Simulation summary

[PBE] BiCuNiMn₂Sb in Pmm2, (1+1) SL: net magnetic moment = 1.45 μB per atom
[r2SCAN] Ti4Ta2AlCrC4 in P-6m2, 1 + 1 superlattice: net magnetic moment = 0.23 μB per atom